{"compound": "NbTe2", "space_group": "P63/mmc", "method": "r2SCAN+rVV10", "E_exf per unit area [meV/Å²]": 22.1, "E_exfoliation [meV/atom]": 88, "monolayer IP [eV]": 5.19}
{"compound": "CoPPd (100)", "space_group": "P4/nmm", "system": "outermost layer a half-occupied layer of CoPPd, subsurface CoPPd", "method": "r2SCAN", "outward relaxation of surface Co atoms relative to the slab center [Å]": -0.13, "outward relaxation of surface Pd atoms relative to the slab center [Å]": -0.41, "outward relaxation of surface P atoms relative to the slab center [Å]": -0.06}
{"compound": "columbite MgNb2O6", "system": "W dopant on a Nb site (W_Nb)", "method": "DD-RSH-CAM", "remark": "further charges may be stable", "ZPL position for hole capture by a center of charge 0 [eV]": 4.36, "Franck-Condon shift dFC for capture of a hole by a center of charge 0 [eV]": 1.27, "mean phonon energy ħω for hole capture at q = 0 [meV]": 88, "lower limit of the Huang-Rhys parameter for hole capture at q = 0": 14.4, "classical nonradiative hole-trapping barrier (defect charge 0 before capture) [eV]": 1.89, "free-to-bound emission peak (radiative hole capture, initial q = 0) [eV]": 3.10}
{"compound": "KLi2AsSe4", "space_group": "I-42m", "system": "K vacancy, in the growth that favours it most", "method": "r2SCAN+rVV10 with HSE06 band edges", "remark": "further charges may be stable", "defect formation energy E^f for a mid-gap Fermi level [eV]": 1.09}
{"compound": "ClF6Na3Sn2", "space_group": "R-3c", "system": "missing F atom (V_F)", "method": "HSE06", "donor level (0/1+) above Ev [eV]": 3.27, "donor level (0/1+) below Ec [eV]": 0.96, "acceptor level (1−/0) above Ev [eV]": 3.49, "acceptor level (1−/0) below Ec [eV]": 0.75}
{"compound": "BrGaS", "space_group": "Pca21", "method": "r2SCAN+rVV10", "computed smallest direct band-gap energy Eg,dir [eV]": 3.17}
{"compound": "rock salt DySb (111)", "system": "outermost layer a half-occupied layer of Sb, subsurface Dy", "method": "r2SCAN+rVV10", "surface energy σ [J/m²]": 1.7}
{"compound": "beta-K2SO4-type Cl4Cs2Zn (010)", "system": "outermost layer a half-occupied layer of Cl, subsurface Cs2ZnCl2 and 2 Cl", "method": "r2SCAN+rVV10", "E − E_VBM of occupied surface states [eV]": 0.28, "mean tensile surface stress (τ11 + τ22)/2 [N/m]": 0.0}
{"compound": "wurtzite CdTe", "system": "F dopant on a Te site (F_Te)", "method": "HSE06", "transition level (1−/1+) above Ev [eV]": 1.35, "transition level (1−/1+) below Ec [eV]": 0.26}
{"compound": "N2TiZr", "space_group": "P4/mmm", "system": "Si in dilute solid solution", "method": "r2SCAN", "remark": "it replaces Zr; with a chemical potential of -2.88 eV for the replaced atom", "heat of solution with respect to the pure elemental solute [eV]": 1.16}
{"compound": "Cd3S2Se (010)", "space_group": "Fdd2", "system": "outermost layer Cd2SeS, subsurface Cd, from the bulk band edges", "method": "HSE06", "CBM depth below vacuum [eV]": 4.7}
{"compound": "BaGaGdO7Zn3 (10-10)", "space_group": "P63mc", "system": "outermost layer a half-occupied layer of O, subsurface BaGdZn", "method": "r2SCAN", "E − E_VBM of occupied surface states [eV]": 0.72, "onset of empty surface states below the bulk CB edge [eV]": 0.25, "mean tensile surface stress (τ11 + τ22)/2 [N/m]": 0.2}